First-principles data

[HSE06] fergusonite lutetium orthoniobate: E_form = -3.3 eV per atom